{"compound": "SrPdSb", "space_group": "No. 62", "system": "temperature: 1360, phases: crystal", "method": "r2SCAN+rVV10", "crystal volume V at T = 1360 K from ab initio MD [A^3/atom]": 27.10}